Calculated properties

| compound | functional | remark | surface reaction energy ΔE, each adsorbate in its own cell [eV] |
|---|---|---|---|
| loss of a C atom from CCC* to the Ru(0001) surface, leaving C2* + C* | optB88-vdW//rev-vdW-DF2 | not checked against measurements | -0.25 |
| BH₂Cl* → BHCl* + H* on Mo(321) | optB88-vdW//rev-vdW-DF2 | not checked against measurements | -0.27 |